DFT results

Within PET-OMat-S (machine-learned potential), Pd₂Si₃ (space group P4̄c2, #116) is found to have a mean atomic volume of 15.7 Å³ per atom.
La₄RuZn₃ (space group Pmm2, #25) was studied in GGA-PBEsol, where its elastic Debye temperature θD equals 120.2 K.